With HSE, we obtain for Ga1 Mo6 Sn1 (space group P4/mmm) a density of states within about 0.2 eV of the Fermi level of 0.579 states/eV per atom.
With LDA, we obtain for Al1 Co1 Rh1 Zn1 (space group F-43m) a density of states within about 0.2 eV of the Fermi level of 0.441 states/eV per atom and a mean Fermi velocity of 4.913 10⁵ m/s.
Calculations on Al1 Cd4 Hf5 (space group P4/mmm) ((001) biaxial strain, ε = +0.5%) with mBEEF yield a density of states within about 0.2 eV of the Fermi level of 0.861 states/eV per atom.
Calculations on Ta2Se (space group P4/nmm) (-3% biaxial strain in the (001) plane) with BEEF-vdW yield a density of states within about 0.2 eV of the Fermi level of 0.766 states/eV per atom, an energy relative to the unstrained cell of 33.20 meV/atom and a mean in-plane stress, positive in tension of -8.773 GPa.
With TM, we obtain for Cr7Ge (space group Pm-3) a density of states within about 0.2 eV of the Fermi level of 0.831 states/eV per atom.
With r²SCAN, we obtain for Sc2Au2Zn3 (space group C2/m) (+1.2% biaxial strain in the (100) plane) a density of states within about 0.2 eV of the Fermi level of 0.464 states/eV per atom, an energy relative to the unstrained cell of 2.033 meV/atom and a mean in-plane stress, positive in tension of 1.565 GPa.
Calculations on Mg2 Pt1 Sr1 (space group Cmcm) with v2-sregTM yield a density of states within about 0.2 eV of the Fermi level of 0.563 states/eV per atom.
Calculations on In2GaSbAs4 (space group I-42m) with r²SCAN yield a density of states within about 0.2 eV of the Fermi level of 0.233 states/eV per atom.
Calculations on Ca1 Ga1 Pt2 Sn1 (space group P4/nmm) with r²SCAN yield a density of states within about 0.2 eV of the Fermi level of 0.544 states/eV per atom.
With r²SCAN, we obtain for Cd1 V1 (space group P2₁/m) (remark: doubtful) a density of states within about 0.2 eV of the Fermi level of 0.684 states/eV per atom and a mean Fermi velocity of 3.649 10⁵ m/s.
Calculations on Mn2 Mo3 Ni3 Pt2 (space group P4/mmm) (with the lattice vectors of Mn₂Fe₃Pt₂Ni₃) with GGA-PBEsol yield a density of states within about 0.2 eV of the Fermi level of 1.013 states/eV per atom, a spin polarisation near the Fermi level of -8.30 %, a shear modulus (Hill average) of 127.4 GPa, a Young's modulus (Hill average) of 333.2 GPa, an elastic constant C11 of 434.4 GPa and an elastic constant C12 of 130.2 GPa.
With GGA-PBEsol, we obtain for Ge4 Pt3 Sr2 Zn1 (space group P-4m2) a density of states within about 0.2 eV of the Fermi level of 0.427 states/eV per atom.